Simulation summary

compound  space group  case  theory  remark  result
LaLuAsBi  R3m  +1.5% biaxial strain in the (0001) plane  r2SCAN  -  volume 30.0 Å³/atom
CsLiHgF$_6$  P$\bar{3}$1c  -  PBEsol  -  density of states within about 0.4 eV of the Fermi level 0.604 states/eV per atom; energy relative to the P312 order -0.051 meV/atom
tantalum arsenide  I4$_1$md  +1% uniaxial strain along [100]  r²SCAN+D3(BJ)-ATM  -  energy relative to the unstrained cell 0.968 meV/atom; uniaxial stress, positive in tension 1.707 GPa
HfZr$_3$Co$_4$Pt$_4$In$_4$  P$\bar{4}$3m  spins up-up-down-down  mBEEF  -  calculated band gap 0.00 eV
HgSnBi$_2$  Fm$\bar{3}$m  at 4.5 GPa  PBEsol  doubtful  density of states within about 0.2 eV of the Fermi level 0.629 states/eV per atom; mean Fermi velocity 8.683 10⁵ m/s
lithium tantalate  R$\bar{3}$c  -  vdW-DF  -  hole mass (harmonic mean over directions) 1.748 m_e
RbScTe$_2$  P6$_3$/mmc  -  PBEsol  -  hole mass (harmonic mean over directions) 0.312 m_e; shear modulus (Hill average) 18.85 GPa; Young's modulus (Hill average) 47.40 GPa; elastic constant C11 55.01 GPa; elastic constant C12 21.03 GPa
Ir3Ag2Cu2  I4mm  -  LDA  doubtful: it includes the strain energy of another functional's geometry  formation energy 0.22 eV/atom